{"compound": "orthorhombic LiZnCl3", "space_group": "Cmc2_1, No. 36", "method": "r2SCAN+rVV10", "formation energy [eV atom⁻¹]": -1.7}
{"compound": "Sr2CoTeO6", "space_group": "P21/c", "method": "r2SCAN+U", "formation energy [eV atom⁻¹]": -2.2}
{"compound": "SrMgO2", "space_group": "Pnma", "method": "r²SCAN", "formation energy [eV atom⁻¹]": -2.9}
{"compound": "CrxZr1−xB2 (x = 0.5)", "space_group": "P6/mmm, No. 191", "system": "random substitutional alloy", "method": "r²SCAN", "formation energy [eV atom⁻¹]": -0.6}
{"compound": "Lu2Ti0.2Sn1.8O7", "space_group": "Fd-3m, No. 227", "system": "random substitutional alloy", "method": "r²SCAN", "formation energy [eV atom⁻¹]": -2.9}
{"compound": "Cd0.75Zn0.25S", "space_group": "P63mc", "system": "random alloy", "method": "r2SCAN+rVV10", "formation energy [eV atom⁻¹]": -0.8}
{"compound": "NixGe1−xO (x = 0.625)", "space_group": "Fm-3m, No. 225", "system": "random substitutional alloy", "method": "r2SCAN+U", "remark": "The cell didn't keep the structure that is given, since its atoms moved up to 1.1 Å from their sites and it was strained by 5%, so its values are those of a distorted form", "formation energy [eV atom⁻¹]": -1.0}
{"compound": "Gd2Si0.125Ge0.875O5", "space_group": "P21/c", "system": "random alloy", "method": "r²SCAN", "formation energy [eV atom⁻¹]": -3.2}
{"compound": "tetragonal SrIrSi", "space_group": "P4/nmm, No. 129", "method": "r2SCAN+rVV10", "formation energy [eV atom⁻¹]": -0.8}
{"compound": "rhombohedral MgAl2Se4", "space_group": "R-3m, No. 166", "method": "r2SCAN+rVV10", "formation energy [eV atom⁻¹]": -1.1}
{"compound": "orthorhombic Sc5AsSe4", "space_group": "Immm, No. 71", "method": "r²SCAN", "formation energy [eV atom⁻¹]": -1.8}
{"compound": "K2NiF4-type Ba2ZrO4", "method": "r²SCAN", "formation energy [eV atom⁻¹]": -3.4}
{"compound": "rhombohedral yttrium sulfate", "space_group": "R-3c, No. 167", "method": "r²SCAN", "formation energy [eV atom⁻¹]": -2.3, "measured": "Y2(SO4)3 (phase not stated): formation enthalpy = -2.409 eV/atom (298 K)"}
{"compound": "Nb0.25Mn0.75B2", "space_group": "P6/mmm", "system": "random alloy", "method": "r²SCAN", "formation energy [eV atom⁻¹]": -0.4}
{"compound": "InxGa1−xN (x = 0.75)", "space_group": "P6_3mc, No. 186", "system": "random substitutional alloy", "method": "r²SCAN", "formation energy [eV atom⁻¹]": -0.2}
{"compound": "LuCu2Si2", "space_group": "I4/mmm", "method": "r²SCAN", "formation energy [eV atom⁻¹]": -0.6}